{"compound": "anatase TiO2 (I41/amd) doped with H on 3.12% of the O sites (1.8×10²¹ cm⁻³)", "system": "periodic array of neutral dopants, at the undoped r2SCAN lattice, no spin-orbit coupling", "method": "TASK on r2SCAN geometries", "remark": "not checked against measurements", "free electrons per dopant": 1}
{"compound": "InGaZnO4 (R3m) containing 1.4×10²¹ cm⁻³ of Y_Zn defects (11.1% of Zn sites)", "system": "crystal with Ga and Zn in separate layers, periodic array of neutral dopants, at the undoped r2SCAN lattice, no spin-orbit coupling", "method": "TASK on r2SCAN geometries", "remark": "not checked against measurements", "free electrons per dopant": 1}
{"compound": "Si-substituted GaSb (F-43m, 3.12% Si occupancy on the Ga site, 5.5×10²⁰ cm⁻³)", "system": "periodic array of neutral dopants, at the undoped r2SCAN+rVV10 lattice, no spin-orbit coupling", "method": "LAK on r2SCAN geometries", "remark": "not checked against measurements", "free electrons per dopant": 1}
{"compound": "Zn2SnO4 (P4122) doped to 3.1×10²¹ cm⁻³ with Mo on the Zn sublattice (12.5% of sites)", "system": "periodic array of neutral dopants, site beside 6 O, at the undoped r2SCAN lattice, no spin-orbit coupling", "method": "LAK on r2SCAN geometries", "remark": "not checked against measurements; one dopant per cell can't show mixed charge states", "free electrons per dopant": 1}
{"compound": "wurtzite CdSe (P6₃mc) containing 1.1×10²¹ cm⁻³ of Ga on the Cd site (6.25% substitution)", "system": "periodic array of neutral dopants, at the undoped r2SCAN+rVV10 lattice, no spin-orbit coupling", "method": "HSE06 on r2SCAN geometries", "remark": "not checked against measurements; one dopant per cell can't show mixed charge states", "free electrons per dopant": 1}
{"compound": "Te-doped Si3Ge (P-4m2, 1.04% of Si sites substituted, 3.8×10²⁰ cm⁻³)", "system": "ordered alloy, periodic array of neutral dopants, site beside 2 Si and 2 Ge, at the undoped r2SCAN lattice, site symmetry mm2, no spin-orbit coupling", "method": "TASK on r2SCAN geometries", "remark": "not checked against measurements; another form is close in energy, and other methods may prefer it; one dopant per cell can't show mixed charge states", "free electrons per dopant": 2}
{"compound": "S-substituted GaSb (F-43m, 3.12% S occupancy on the Sb site, 5.5×10²⁰ cm⁻³)", "system": "periodic array of neutral dopants, at the undoped r2SCAN+rVV10 lattice, no spin-orbit coupling", "method": "TASK on r2SCAN geometries", "remark": "not checked against measurements", "free electrons per dopant": 1}
{"compound": "P-4m2 InAlP2 doped with 6.8×10^20 cm^-3 S on P sites (3.12% substitution)", "system": "ordered alloy, periodic array of neutral dopants, at the undoped r2SCAN lattice, no spin-orbit coupling", "method": "r2SCAN", "remark": "not checked against measurements", "free electrons per dopant": 1}
{"compound": "H-substituted cubic SrTiO3 (Pm-3m) ([H] = 6.2×10²⁰ cm⁻³, 1.23% of O sites)", "system": "periodic array of neutral dopants, at the undoped r2SCAN lattice, no spin-orbit coupling", "method": "LAK on r2SCAN geometries", "remark": "not checked against measurements", "free electrons per dopant": 1}
{"compound": "InN (P63mc) at a doping level of 2.0×10²¹ cm⁻³ (6.25% substitution of N by S)", "system": "periodic array of neutral dopants, at the undoped r2SCAN lattice, no spin-orbit coupling", "method": "LAK on r2SCAN geometries", "remark": "not checked against measurements", "free electrons per dopant": 1}